DFT results

Calculations on rutile manganese(II) fluoride in P42/mnm (structure optimized with r2SCAN+U) with G0W0 from r2SCAN+U yield a theoretical band gap of 6.53 eV. Experimentally, MnF2 (P42/mnm) has a band gap of 9.0 eV (rutile).
With HSE06, corrected for spin-orbit coupling, we obtain for orthorhombic Pb4V2O21Se6 in Fdd2 a theoretical band gap of 3.74 eV.